Calculated properties

| formula | system | functional | remark | nuclear quadrupole coupling constant C_Q of ⁶⁷Zn [MHz] | asymmetry parameter of the nuclear quadrupole interaction |
|---|---|---|---|---|---|
| amorphous InGaZnO4 | Zn atom (bonded to 5 O; 3.70 Å from the defect) at an O vacancy holding one H (charge +1; as H on metal; the missing O was bonded to 3 In and 1 Ga; nearest metals In at 2.1 Å, In at 2.2 Å, Ga at 2.3 Å, In at 2.3 Å and Ga at 3.3 Å) | r2SCAN | such values missed their lab check; a learned potential made the glass | -8.6 | 0.71 |